Computed values

Within r2SCAN+D4, monoclinic Cs₂Rb₂AuI₂Cl [P2/m] (remark: doubtful) is found to have an electron band mass of 0.69 m₀.

Within r2SCAN+D3(BJ), monoclinic Pb₂Zn₃CdO₆ [C2] is found to have an electron band mass of 0.89 m₀.